Computed values

Si (Fd-3m, no. 227), ordered alloy formed by replacing 1 out of every 8 Si atoms with Sn, neutral Si7Sn cell of symmetry P-43m / r²SCAN (remark: good to about 1 Å³) / misfit volume per Sn solute atom with respect to the pure host 12.6 Å3